First-principles data

[r²SCAN] Heusler Pd2HfIn(111): work function φ = 4.6 eV
[r²SCAN] Li3Pb(111) (space group Fm-3m): work function φ = 3.1 eV
[r²SCAN] LaMg2Bi2(0001) (space group P-3m1): work function φ = 3.0 eV
[r²SCAN+rVV10] ZrBi(041) (space group Cmcm): work function φ = 4.2 eV